1. Rh21CoPt2 (space group Immm): PBEsol net magnetization 0.1 Bohr magnetons per atom
2. ordered In0.6Al0.4As0.4Sb0.6 (space group R3m), (0001) biaxial strain, ε = -2%: PBEsol computed band-gap energy 0.0 eV
3. Mg6ZnAl (space group P4/mmm): LDA (remark: doubtful: it includes the strain energy of another functional's geometry) E_form 0.0 eV atom⁻¹
4. ordered In0.5Al0.5Sb0.25As0.75 (space group Cmmm): PET-MAD-S 1.6 (machine-learned potential) VRH shear modulus G 32.74 GPa, VRH-averaged elastic modulus E 85.12 GPa, Hill-averaged Poisson ratio 0.300, polycrystalline longitudinal sound velocity 4.387 km s⁻¹, S-wave velocity of the polycrystalline material 2.345 km s⁻¹, Debye temperature from elastic wave velocities 278.4 K
5. C10Br8 (space group P21/c): rVV10 frequency of the lowest Γ-point optical mode (negative values denote imaginary frequencies) 20.52 1/cm
6. KNa2MnO3 (space group Pnma): r²SCAN net magnetization 0.6 Bohr magnetons per atom
7. C10H16N2O2 (space group P-1), under an applied pressure of 0.5 GPa: rVV10 (remark: doubtful: the cell isn't fully relaxed; without LO-TO splitting) highest Γ-point phonon frequency 3325 1/cm
8. SnTe2 (space group P-3m1): WC computed band-gap energy 0.0 eV